{"compound": "C dangling bond (backed by three C, a C on a Si site of the top layer) with added NH2 near the interface of SiO2 on the polar faces of 4H-SiC (model 4)", "system": "1.1 Å deep in 4H-SiC, interface 1, Si-face (0001) 4H-SiC/SiO2", "method": "HSE06", "remark": "one site in one model; the defect moves or rebonds away from this site; its depth differs with its charge; this method missed its lab check", "isotropic part of the C-13 hyperfine tensor on the atom with the most spin, charge state +1 [MHz]": 87.8}